Simulation summary

Compound; Space group; Theory; Remark; Result; measured
Ca2YWO6; C2/m; r²SCAN+U; -; average spin moment ms per W site including the moments it induces 1 μ_B; -
SnPd₅Sc₆; No. 65; r2SCAN; -; "width of the hyperbolic region 0.00 eV; average imaginary part of the interband relative permittivity (800–2500 nm) 26"; -
MgMn6As4; P-6m2; r2SCAN; -; incompressibility 66 GPa; -
RuRhTe₆; No. 2; r²SCAN+rVV10; -; "ε2^inter(0.5 eV) 22; ε2^inter(0.75 eV) 25; ε2^inter(1 eV) 25; ε2^inter(1.25 eV) 22; ε2^inter(1.5 eV) 24; ε2^inter(2 eV) 24"; -
In₈Rh₄Ca; No. 139; r2SCAN; -; "ε2^inter(3 eV) 12; ε2^inter(5 eV) 10"; -
Au₂Ba₅; No. 15; r2SCAN; -; ρ_calc 5.63 g/cm3; -
Ga₈Fe₉Sc₂; No. 166; r2SCAN; -; "electric field gradient (EFG) Vzz at scandium nuclei 1.34 ×10²¹ V/m²; asymmetry parameter of the electric field gradient at Sc 0.00; absolute value of eQV_zz/h at the scandium nucleus 7.12 MHz; highest Sc NQR frequency 1.52 MHz"; -
PaPtFeO₆; No. 163; r²SCAN+U; -; "convex hull distance ΔE_hull 135 meV atom⁻¹; ρ_calc 8.91 g/cm3; ΔHf (incl. SOC) -2.138 eV atom⁻¹"; -
Sn₄AuPt₃Ca₂; No. 115; r2SCAN; -; ρ_calc 9.76 g/cm3; -
LiAgHfTe3; P21/m; r²SCAN+rVV10; -; "convex hull distance ΔE_hull 39 meV atom⁻¹; E_coh per atom 3.93 eV atom⁻¹; ρ_calc 7.00 g/cm3; ΔHf (incl. SOC) -0.760 eV atom⁻¹"; -
PtSr₂P₃; No. 69; r2SCAN; -; "reflectance at 450 nm 38 %; reflectance at 550 nm 42 %; reflectance at 633 nm 39 %; reflectance at 650 nm 38 %"; -
CoMgAs₂O₇; No. 14; r²SCAN+U shifted to the HSE06 gap; -; "n (λ = 589 nm, E at 50° to c) 1.77; refractive index at 589 nm for light polarized at 25° to a 1.81; RI at 589 nm (along b) 1.81"; -
BiSnSe; Cm; r²SCAN+rVV10; -; "solar absorptance at zero transmittance 42 %; light transmittance τv of a 10 nm layer 16 %; width of the hyperbolic region 0.00 eV; average imaginary part of the interband relative permittivity (800–2500 nm) 32"; -
InZn₄Sr₂Si₃; No. 115; r2SCAN; -; "electric field gradient (EFG) Vzz at strontium nuclei 2.75 ×10²¹ V/m²; asymmetry parameter of the electric field gradient at Sr 0.43; absolute value of eQV_zz/h at the strontium nucleus 20.3 MHz; highest Sr NQR frequency 3.33 MHz; electric field gradient (EFG) Vzz at indium nuclei -17.1 ×10²¹ V/m²; asymmetry parameter of the electric field gradient at In 0.00"; -
indium metal; No. 194; r2SCAN; metallic, and in good metals electrons carry most of the heat; "Pugh's ductility index (B/G) 10.9; longitudinal wave velocity 2.55 km s⁻¹; vt 0.73 km s⁻¹; vm 0.83 km s⁻¹; Debye temperature 83 K; κ_min 0.25 W/(m K)"; "In (A6 (tetragonal), I4/mmm): transverse speed of sound = 710 m/s; In (I4/mmm): longitudinal speed of sound = 2.5 km/s; In (tetragonal, I4/mmm): Debye temperature = 109 K"
Mo₂Cs₃O₇Br; No. 194; r2SCAN; -; incompressibility 24 GPa; -